DFT results

SnAsI5 (space group No. 2) by r2SCAN+rVV10 => mean Bader atomic volume of tin 26.2 Å³, mean Bader atomic volume of arsenic 20.7 Å³, mean Bader atomic volume of iodine 45.0 Å³
LaPd9Cu3 (space group No. 12) by DFT-r2SCAN => mean Bader atomic volume of lanthanum 19.6 Å³, mean Bader atomic volume of palladium 16.5 Å³, mean Bader atomic volume of copper 11.5 Å³
NiTh6Cl15 (space group Im-3m) by r2SCAN+rVV10 => mean Bader atomic volume of nickel 25.4 Å³, mean Bader atomic volume of thorium 22.5 Å³, mean Bader atomic volume of chlorine 34.3 Å³
FeNi5Al4 (space group No. 123) by DFT-r2SCAN => mean Bader atomic volume of iron 10.8 Å³, mean Bader atomic volume of nickel 16.6 Å³, mean Bader atomic volume of aluminum 5.8 Å³